When FeTa<sub>2</sub>S<sub>6</sub> (space group Cm) is calculated with r²SCAN+rVV10, the net magnetic moment μ is 0.00 μB per atom.

We ran r²SCAN on MnPd<sub>3</sub>O<sub>8</sub> (space group R-3m) and found that its net magnetic moment μ is 0.00 μB per atom.